the Σ31 (7-32)[11-2] symmetric tilt grain boundary in fcc Cu / r2SCAN + Landauer transport (remark: this method missed its lab check; a lower structure may exist) / RA product 0.0937 fΩ m² / mean electron reflection probability 9.64 % / Landauer G/A 1.028 ×10¹⁵ S/m²
tantalum nitride (P-62m), F interstitial defect, F at its preferred site, with 4 Ta and 6 N in its coordination shell / DFT (r2SCAN) / d_min(F-Ta) 2.08 Å / d_min(F-N) 2.35 Å / shortest distance from F to any Ta site of the undistorted host lattice 1.94 Å
zinc blende Al0.83Sc0.17N with La on 2.08% of the cation sites, stress-free, one quasi-random Al39Sc8LaN48 cell / HSE06 on r2SCAN+rVV10 geometries (remark: not checked against measurements) / VBM relative to wurtzite, aligned at the anions 0.09 eV / conduction band edge position relative to the wurtzite conduction band edge, aligned at the anions -0.77 eV
reaction Ta(CH3)3Cl2(g) + 3/2 Si2H6(g) → TaSi2(s) + SiCl2(g) + 3 H2(g) + 3 CH4(g) / RPBE//rev-vdW-DF2 (remark: this method missed its lab check, putting depositions too far uphill) / ΔE_rxn (electronic) -2.68 eV / reaction free energy at 200 °C with each gas at 1 bar -4.82 eV / reaction free energy at 300 °C with each gas at 1 bar -5.27 eV / reaction free energy at 400 °C with each gas at 1 bar -5.71 eV